First-principles data

According to HSE06 hybrid DFT, Ba3SiO5 in I4/mcm has a net magnetization of 0.00 μB/atom.
According to r²SCAN+rVV10, the erbium gallium sulfide Er3GaS6 in Cmc2_1, orthorhombic (remark: 4f moments left out) has a net magnetization of 0.00 μB/atom.
At the r2SCAN meta-GGA level, the bismuth zinc vanadium oxide BiZn2VO6 in Pnma, orthorhombic shows a net magnetization of 0.00 μB/atom.
At the HSE06+D3 level, InS3Sb in Cmc2_1, orthorhombic shows a net magnetization of 0.00 μB/atom.
At the HSE06 hybrid DFT level, HgLi2SiTe4 in I-42m, tetragonal shows a net magnetization of 0.00 μB/atom.
At the r²SCAN+rVV10 level, the lanthanum silver oxide La3AgO in Cmcm, orthorhombic shows a net magnetization of 0.00 μB/atom.
At the HSEsol level, the cesium erbium zinc selenide CsErZnSe3 in Cmcm, orthorhombic (remark: 4f moments left out) shows a net magnetization of 0.00 μB/atom.
At the r2SCAN meta-GGA level, O56P16Ta7 in P-1, triclinic (remark: the magnetic order is undecided) shows a net magnetization of 0.04 μB/atom.
According to r2SCAN meta-GGA, PrRh2P in Cmcm (remark: 4f moments left out) has a net magnetization of 0.00 μB/atom.
According to r²SCAN+rVV10, O12P4RbSc in C2/c, monoclinic has a net magnetization of 0.00 μB/atom.
At the r2SCAN meta-GGA level, the hafnium sulfide HfS2 in Pnma, orthorhombic shows a net magnetization of 0.00 μB/atom.
According to r²SCAN+U, the iron oxide FeO in Immm, orthorhombic (remark: the magnetic order is undecided) has a net magnetization of 0.00 μB/atom.